Formula; Symmetry; System; Method; Result
Lu2BiO2; -; (101) film, about 7 Å thick (on the ordered crystal's own axes); DFT (PBEsol); density of states within about 0.2 eV of the Fermi level 0.205 states/eV per atom
tetragonal HfTi₂Ga₂; P4/mbm, No. 127; Hg-on-Ga substitution (Hg(Ga)), Hg doping level: 25%; r2SCAN+SOC; density of states within about 0.4 eV of the Fermi level 0.974 states/eV per atom
rhombohedral Ba₃Mg₂Al₇; R3̄m, No. 166; Si-on-Al substitution (Si(Al)) (6-fold site), sublattice concentration 1/28; TM; density of states within about 0.4 eV of the Fermi level 0.447 states/eV per atom
orthorhombic Sc₃SiSe₂; Immm, No. 71; -; WC; density of states within about 0.4 eV of the Fermi level 0.357 states/eV per atom
orthorhombic Ta₄Re₂MoIr; Pmmm, No. 47; -; PET-OMAD-S (machine-learned potential); bulk modulus 263 GPa
rhombohedral Hf₃Zr₂CN₄; R3m, No. 160; -; SOGGA; density of states within about 0.4 eV of the Fermi level 0.285 states/eV per atom
triclinic LiCdInTe₃; P1, No. 1; -; hybrid DFT (HSE06); computed band gap 1.8 eV
monoclinic ScAu₅; C2/m, No. 12; -; HSE12; computed band gap 0.0 eV